Computed values

Formula, Space group, Theory, Remark, Result
tetragonal TaNi₃AlGa, P4mm, DFT (PBEsol), -, volume 12.5 Å^3/atom
tetragonal Nb₂TaAu₂, I4/mmm, optB88-vdW, doubtful: it includes the strain energy of another functional's geometry, heat of formation -0.18 eV per atom